Simulation summary

* W5SiB2 [I4/mcm]: DFT (r2SCAN) mean atoms-in-molecules (AIM) charge on W 0.55 e, mean atoms-in-molecules (AIM) charge on Si -0.73 e, mean atoms-in-molecules (AIM) charge on B -1.01 e
* Cl8Co2KSc [C2/m]: r2SCAN+U+rVV10 effective electron mass in the b direction 18 m0, m_e* (13° from [100]) 21 m0, effective electron mass at 13° to the ab-plane normal 47 m0